DFT results

## tetragonal SrRhAl<sub>4</sub>Si<sub>2</sub> in P4/mmm, spin-restricted
GGA-PBE results
atomic volume: 18.6 Å³ per atom

## monoclinic AuCsBr4 in C2/c, #15
r2SCAN+rVV10 results
atomic volume: 35.1 Å³ per atom

## orthorhombic potassium chromate(V) in Fmm2
r2SCAN+U results
atomic volume: 17.2 Å³ per atom

## CoTcI6 in R3
r2SCAN+U+rVV10 results
atomic volume: 34.5 Å³ per atom